| formula | space group | case | method | result |
|---|---|---|---|---|
| Ag₃LaNi₂ | #191 | - | PBEsol | resistivity–mean free path product in the basal plane 24.80 10⁻¹⁶ Ω m²; out-of-plane (c-axis) ρλ product 17.05 10⁻¹⁶ Ω m²; ν (Hill average) 0.316; longitudinal wave speed cL in a polycrystal 4.453 km/s; isotropic aggregate VS 2.310 km/s; elastic Debye temperature θD 296.1 K |
| NiRuY₂ | #123 | - | PBEsol | resistivity–mean free path product in the basal plane 33.30 10⁻¹⁶ Ω m²; out-of-plane (c-axis) ρλ product 12.93 10⁻¹⁶ Ω m²; ν (Hill average) 0.308; longitudinal wave speed cL in a polycrystal 4.783 km/s; isotropic aggregate VS 2.521 km/s; elastic Debye temperature θD 315.9 K |
| Ni₃WZn₂ | #123 | - | PBEsol | resistivity–mean free path product in the basal plane 9.306 10⁻¹⁶ Ω m²; out-of-plane (c-axis) ρλ product 12.28 10⁻¹⁶ Ω m²; ν (Hill average) 0.298; longitudinal wave speed cL in a polycrystal 5.361 km/s; isotropic aggregate VS 2.873 km/s; elastic Debye temperature θD 417.6 K |
| AgRuTi₄ | #123 | - | PBEsol | resistivity–mean free path product in the basal plane 13.64 10⁻¹⁶ Ω m²; out-of-plane (c-axis) ρλ product 34.37 10⁻¹⁶ Ω m²; ν (Hill average) 0.283; longitudinal wave speed cL in a polycrystal 5.913 km/s; isotropic aggregate VS 3.251 km/s; elastic Debye temperature θD 430.1 K |
| gold (Au) | - | +0.75% uniaxial strain along [111] | MS0 | resistivity–mean free path product in the basal plane 8.215 10⁻¹⁶ Ω m²; out-of-plane (c-axis) ρλ product 8.395 10⁻¹⁶ Ω m²; strain energy per atom 0.301 meV per atom; tension-positive uniaxial stress 0.593 GPa |
| tetragonal germanium arsenide | - | - | LDA | resistivity–mean free path product in the basal plane 7.752 10⁻¹⁶ Ω m²; out-of-plane (c-axis) ρλ product 48.24 10⁻¹⁶ Ω m² |
| γ-titanium aluminide | #123 | - | LDA | resistivity–mean free path product in the basal plane 8.080 10⁻¹⁶ Ω m²; out-of-plane (c-axis) ρλ product 10.23 10⁻¹⁶ Ω m² |
| Mg3Sc2Ru | P4/mmm | - | PBEsol | resistivity–mean free path product in the basal plane 15.06 10⁻¹⁶ Ω m²; out-of-plane (c-axis) ρλ product 12.46 10⁻¹⁶ Ω m²; ν (Hill average) 0.260; longitudinal wave speed cL in a polycrystal 5.376 km/s; isotropic aggregate VS 3.063 km/s; elastic Debye temperature θD 369.9 K |
| As₂LaNi₂Zn | #164 | - | PBEsol | resistivity–mean free path product in the basal plane 15.27 10⁻¹⁶ Ω m²; out-of-plane (c-axis) ρλ product 16.07 10⁻¹⁶ Ω m²; ν (Hill average) 0.339; longitudinal wave speed cL in a polycrystal 4.715 km/s; isotropic aggregate VS 2.327 km/s; elastic Debye temperature θD 306.4 K |
| PtZn | #129 | - | PBEsol | resistivity–mean free path product in the basal plane 7.832 10⁻¹⁶ Ω m²; out-of-plane (c-axis) ρλ product 17.13 10⁻¹⁶ Ω m² |
| iridium (Ir) | - | +1.6% biaxial strain in the (111) plane | LDA | resistivity–mean free path product in the basal plane 3.687 10⁻¹⁶ Ω m²; out-of-plane (c-axis) ρλ product 3.877 10⁻¹⁶ Ω m²; strain energy per atom 18.24 meV per atom; mean in-plane stress (negative in compression) 12.27 GPa |
| PtTa | #123 | - | LDA | resistivity–mean free path product in the basal plane 8.083 10⁻¹⁶ Ω m²; out-of-plane (c-axis) ρλ product 9.208 10⁻¹⁶ Ω m² |